First-principles data

1. La4AsPSe2 in P2/m: r2SCAN+rVV10 average Bader charge of La 1.63 e, average Bader charge of As -1.78 e, average Bader charge of P -1.86 e, average Bader charge of Se -1.43 e
2. La4Ti3O12 in P-1: r²SCAN average Bader charge of La 2.16 e, average Bader charge of Ti 2.27 e, average Bader charge of O -1.29 e